Q: What does LC-ωPBE-D3(BJ)/SMD//B3LYP-D4 give for scission of the Hf–O linkage in Hf(OH)3–OTi(OH)3 (cluster representing doped or mixed HfO2) by HF in the presence of H3O⁺ in water (with 3 extra waters treated explicitly, 1 mol L⁻¹ preassembled etchant, metal first coordinates the incoming group) (remark: this method missed its lab check; the metal has fewer neighbors than in many solids, so may react far more easily than its film; the metal may hold too few waters; ωB97M-V's barriers on metals are below measured ones; forms with a further bridge, which can be much lower, were left out)?
A: The log10 of the per-bond transition state theory rate in s⁻¹ at 25 °C with 1 M preformed etchant complex is 0.0.

Task: estimate the ωB97M-V/C-PCM//B3LYP-D4 result for F⁻-assisted Si–Ge bond oxidation by H2O2 in water for the SiH(OH)2-GeH3 cluster model of SiGe (3 extra explicit H2O, preassociated etchant at 1 mol/L, multistep oxidation) (remark: this method missed its lab check; in ωB97M-V/SMD it lies below a neighboring minimum, so is no barrier from that side).
Answer: G(TS2) − G(separated reactants) for the Si–Ge bond-breaking step at 25 °C 7.2 kJ mol⁻¹

Q: What does r²SCAN give for an O atom (bonded to 2 In and 2 Ga; 2.79 Å from the defect) at interstitial H (charge -1; as a hydroxyl; nearest metals In at 2.6 Å, In at 2.6 Å, Zn at 2.8 Å, In at 2.9 Å and Zn at 3.1 Å) in amorphous multicomponent oxide with In, Ga and Zn cations in a mole ratio of 2:1:2 (remark: not checked against measurements; a learned potential made the glass; it may ionize in a larger cell; metals trap two of the electrons, and in HSE06 such forms are almost never as stable as charge +1; without the cell's charged background, about 0.2 eV higher per unit of positive charge; with the core hole its sign may differ)?
A: The initial-state oxygen 1s core-electron binding energy minus its mean value in the film without defects is -0.14 eV and the initial-state chemical shift of the O 1s XPS binding energy from the same atom's defect-free value is -0.11 eV.

Q: What does rev-vdW-DF2//r2SCAN+rVV10 give for the etch step *IrF5 + *F → IrF6(g) (the Ir is an adatom, and takes F from the terrace) on Ir(111) with 8.8 F/nm² on the terrace (cell area 1.02 nm²) (remark: not checked against measurements; the open-shell product is less sure)?
A: The reaction energy to the separated products is 2.37 eV and the desorption energy of the gaseous product from its lowest adsorbed form found is 1.80 eV.

Task: estimate the r2SCAN molecular dynamics result for the recoil ejection of Mo from the surface of initially clean Mo(110) with 4.8 Cl atoms added per nm² (out-of-plane outward kick to Mo, surface bonds 10 Mo-Mo and 2 Mo-Cl, 1.82 Å below the highest atom, 0.84 nm² cell, T 0 K) (remark: this method missed its lab check on differences between elements' cohesive energies; it probably has to squeeze past another atom).
Answer: minimum recoil energy for ejection 9.73 eV and threshold recoil energy normalized to the frozen-atom removal energy 1.41

Q: What does optB88-vdW//rev-vdW-DF2 give for atomic Co adsorbed on Al/Co-terminated CoAl(110) precovered with 4.4 AlCl per nm² (A = 0.91 nm²) (remark: the same calculation in rev-vdW-DF2 missed its lab check on clean surfaces)?
A: The formation energy relative to Co(s) is 0.50 eV.

Task: estimate the LAK ΔSCF on r2SCAN geometries result for the metal atom (of those within 4 Å) whose 1s level changes most at interstitial H (charge +1) in amorphous In-Ga oxide (In:Ga = 1:5) (remark: not checked against measurements; a learned potential made the glass; without the cell's charged background, about 0.2 eV higher per unit of positive charge; some sites include a lasting rearrangement of the glass).
Answer: lowest In 3d binding energy shift among 8 In sites with respect to the In average in the defect-free film -0.39 eV, XPS binding-energy shift of In 3d from the indium average in the defect-free film (highest value among 8 sites where the probed atom is In) 0.32 eV, ΔEB(In 3d) relative to the In average in the defect-free film (mean of the 3 sites coordinated to 5 O) 0.01 eV and ΔEB(In 3d) relative to the In average in the defect-free film (mean of the 5 sites coordinated to 6 O) -0.09 eV

Q: What does r2SCAN+rVV10 give for the band of the antisymmetric Hf-O stretch of OH bonded to two Hf (mixed with the symmetric Hf-O stretch of OH bonded to two Hf; bend of OH bonded to two Hf; 4 modes per cell) on hydroxylated monoclinic HfO2(001) (bridging OH density 7.6 nm⁻²) (simulation cell of 1.1 nm²) (remark: not checked against measurements; less sure, as it couples to atoms that were held)?
A: The absolute IR intensity A per cell (E-field perpendicular to the surface) is 0.1 km/mol.

Task: estimate the r²SCAN result for Ca on Li's site in ferroelectric LiNbO3 [R3c].
Answer: Bader charge on Ca for defect charge state q = +1 1.57 e

Task: estimate the LAK on r2SCAN geometries result for a Zn atom (bonded to 3 O and 1 H; to 4 O without the defect; 1.68 Å from the defect) at interstitial H (charge -1; as H on metal; nearest metals Zn at 1.6 Å, Zn at 1.7 Å, Zn at 2.9 Å, Zn at 3.1 Å and Ga at 3.2 Å) in amorphous Ga-Zn oxide (Ga:Zn = 1:2) (remark: such values missed their lab check; a learned potential made the glass; usually not the lowest form at this charge).
Answer: ⁶⁷Zn NMR quadrupolar coupling parameter C_Q -14.8 MHz

Q: What does r2SCAN+rVV10 give for the band of the Si-O stretch of OH bonded to Si (one mode per cell) at the reacting site after the step Hf-O-H* + Hf(NMe2)4 → Hf-O-Hf(NMe2)3* + HNMe2 (earlier: HfCl4 binds at O-H and loses Cl as HCl, then H2O replaces the grafted group's Cl with OH, releasing HCl (three times)) on α-cristobalite SiO2(101) surface with 4.9 single silanol groups per nm² (simulation cell of 1.6 nm²) (remark: such values missed their lab check in r2SCAN+rVV10; the product may have lower forms)?
A: The harmonic normal-mode frequency is 995 1/cm and the harmonic freq. (deuterated, H → D) is 988 1/cm.

Q: What does LDA give for antipolar orthorhombic (Pbca) HfO2 with La on 6.25% of the cation sites and compensating vacancies on 1.56% of the O sites (clamped to the polar phase's (001) plane at +1% biaxial strain, in its own lowest orientation, one quasi-random Hf30La2O63 cell) (remark: not checked against measurements)?
A: The energy referenced to the polar Pca21 film is -15.3 meV per formula unit.

Task: estimate the DD-PBE0 on HSE06 geometries result for F on O's site next to a vacancy of O in hexagonal La2O3 [P-3m1] (charge -1, spin 1, on the O site with 6 La at a mean 2.73 Å and the O site with 4 La at a mean 2.39 Å, about Cs symmetry, nucleus: F with 6 La at 2.67 to 2.95 Å and 3 O at 2.96 to 3.06 Å, part of the defect, 4.91 Å from the atom with the most spin).
Answer: ¹⁹F isotropic hyperfine interaction A_iso 36.1 MHz, anisotropic hf coupling A_aniso of ¹⁹F (A∥ = A_iso + 2A_aniso) 5.78 MHz and N↑ − N↓ in the atom's Voronoi cell 0.038 electrons

Task: estimate the RPBE//r2SCAN+rVV10 result for the etch step (*Ge)GeF3 + HF(g) → *GeH + GeF4(g) (HF breaking the last Ge-Ge back bond; once the site has reacted with 2 F2) on Ge(100)-(2×1), with one F on each dimer atom (1.28 nm² cell) (remark: not checked against measurements; may include the relief of strain in an etched pit; other bonds change too).
Answer: net energy change from isolated reactants to isolated products -0.52 eV, reaction energy from separated reactants to adsorbed products -0.14 eV and energy required to desorb the volatile reaction product -0.38 eV

Task: estimate the r2SCAN ΔSCF result for an O atom (neighbours Ga at 1.81 Å (which has 4 O), Zn at 1.94 Å (3 O), In at 2.09 Å (5 O); 2.86 Å from the defect) at an O vacancy (charge 0; the missing O was bonded to 1 Ga and 3 Zn; nearest metals Zn at 1.6 Å, Ga at 1.7 Å, Zn at 2.3 Å, Zn at 2.5 Å and In at 3.2 Å) in amorphous multicomponent oxide with In, Ga and Zn cations in a mole ratio of 3:2:1 (remark: not checked against measurements; a learned potential made the glass).
Answer: O 1s chemical shift in binding energy, referenced to the average of all O sites in the defect-free film 0.15 eV

Q: What does HSE give for N on O's site next to Sc on Hf's site in HfZrO4 [Pc] (an ordered alloy, in its lowest form at each charge) (remark: not checked against measurements)?
A: The lowest eigenvalue of the elastic dipole tensor in charge state 0 (positive for lattice expansion) is -1.6 eV, the second-largest principal component of the elastic dipole tensor for charge state 0 (positive if the defect expands the lattice) is 9.2 eV and the largest principal value of the elastic dipole tensor in charge state 0 (positive for lattice expansion) is 10.7 eV.

Task: estimate the HSE result for Ga on Al's site next to Y on Al's site in α-Al2O3 [R-3c] (in its lowest form at each charge) (remark: the supercell may bias an open shell's anisotropy; not checked against measurements).
Answer: change in formation energy per unit tensile biaxial strain in the (001) plane for charge state +1 with the Fermi level at the valence band maximum -435 meV/%, dE_f/dε for uniaxial stress ∥ [100] (ε > 0 in tension, q = +1, EF = E_VBM, min. over orientations) -175 meV/% and maximum strain derivative of the defect formation energy over orientations, uniaxial tension along [100], charge state +1, Fermi level at the VBM -130 meV/%

Q: What does rev-vdW-DF2 give for an ordered monolayer of the thiol C18H38S (R-SH → RS* + H*, R = octadecyl, H* on a surface anion) on pristine m-ZrO2(001) (grafting density 2.48 molecules/nm², 2 per simulation cell) (remark: this kind of calculation missed its lab check; such changes were mostly too negative; the surface may rebuild to a lower form; includes a rearrangement of the surface)?
A: The work function change upon coating (vacuum level shift, no band bending) is -0.59 eV.

Task: estimate the CCSD(T)//ωB97X-D3(BJ) result for the gas-phase formation of RuH2Cl2 and SiH3Cl from RuHCl3 and SiH4 via ligand exchange (remark: not checked against measurements; a ground state's spin is unsure; spin-contaminated; its basis overbinds saddles with such heavy atoms, so the barrier is probably too low).
Answer: enthalpy barrier at 298 K with respect to the free reactants on the singlet potential energy surface 3.9 kJ mol⁻¹

Q: What does B3LYP-D4/C-PCM give for the intermediate in the aqueous cleavage of the Si-Si bond of SiHF2-SiH3 (a cluster model of silicon) by water (helped by H3PO4) (3 further explicit waters, etchant at 1 mol/L, associative path; at this point: adduct)?
A: The length of the Si–Si bond to the leaving group is 2.354 Å, the new Si–O bond length is 1.706 Å and the ∠(new ligand–central atom–leaving group) is 119 deg.

Q: What does HSE give for interstitial Si near the interface of SiO2 on Si3N4 (2.3 Å into the amorphous Si3N4 from interface 1, bonded to 2 N at charge +2, bonded to 1 N + 3 Si at charge -2) (remark: one site in one model; its rebonding leaves an atom further out short of a bond)?
A: The total spin magnetization in charge state +1 is 1 Bohr magnetons, the distance from the Si atom to its nearest bonded neighbor, N, in the +1 charge state is 1.772 Å, the Q(Si) from IAO analysis, charge state +1 is 0.74 e and the maximum Hirshfeld spin moment on a single atom (Si), charge state +1 is 0.36 Bohr magnetons.

Q: What does detailed balance with unit sticking on rev-vdW-DF2 give for CH2CHCHCCH2 adsorbate on Al/Cu-terminated η2-CuAl(001) slab (axes b < c < a) (remark: this method missed its lab check on binding energies)?
A: The log10 of the desorption rate constant in s⁻¹ at 200 °C is -7.5, the log10 of the desorption rate constant in s⁻¹ at 300 °C is -2.8 and the log10 of the desorption rate constant in s⁻¹ at 400 °C is 0.4.

Task: estimate the r2SCAN+rVV10 result for an F atom (in F5Mo; bonded to Mo, and to Zn of the surface; F-Mo 1.98 Å, F-surface Zn 2.13 Å) of reacted MoF6 (split into F5MoO (with O from the slab, on Zn) and F (on Zn)) on wurtzite ZnO(10-10) bearing 11.9 F per nm² after fluorination (adsorption density 0.75 nm⁻²) (remark: the surface is metastable, as it has a lower form; other products may be lower).
Answer: height relative to the topmost heavy atom of the surface before adsorption -0.6 Å

Q: What does optB88-vdW//rev-vdW-DF2 give for the elementary step HfCl4(ads) + SiCl3(ads) → HfCl3(ads) + SiCl4(ads) on Si-terminated HfSi(210) (b < c < a axis setting) (remark: the same calculation in rev-vdW-DF2 missed its lab check; further bonds break past the saddle; the top lies below the separated reactants or products)?
A: The reaction barrier referenced to the separately adsorbed reactants is 1.67 eV.